According to r²SCAN + T-matrix and Boltzmann transport, Pt on Si's site in 3C-SiC [F-43m] (charge +1, 1 unpaired electron, no free-carrier scattering, 1e20 defects/cm³, 300 K, relaxation-time approximation) (remark: this method missed its lab check on dopants that give free carriers; the defect's scattering is probably a little low; leaves out scattering by the defect's spin or reorientation; rough, as its electronic state depends on the k-points; sensitive to a small gap between the defect's levels) has a frequency below which phonons carry 50% of the heat of 8.9 THz and a phonon mean free path at 50% cumulative thermal conductivity of 38 nm.